With HSE06 hybrid DFT, we obtain for Co on Si's site near the interface of pseudomorphic Si0.75Ge0.25 on Si(001) (2.1 Å inside the Si0.75Ge0.25 layer from interface no. 1, 4-fold Si coordination) (remark: one site in one model) a vertical level above valence band of Si0.75Ge0.25 (charge 0 to -1) of 0.43 eV, a relaxation energy after the vertical transition (charge 0 to -1) of 0.12 eV, a vertical level above valence band of Si0.75Ge0.25 (charge -1 to 0) of 0.19 eV, a relaxation energy after the vertical transition (charge -1 to 0) of 0.12 eV and a mass-weighted displacement ΔQ between the charge states (0/-1) of 1.9 amu^½ Å.